{"formula": "monoclinic Ti₂MnTe₆", "sg": "C2/m, No. 12", "case": "two-dimensional (2D) nanosheet, 2L", "xc": "r2SCAN+rVV10", "cleavage energy Ecl [J m-2]": 0.38}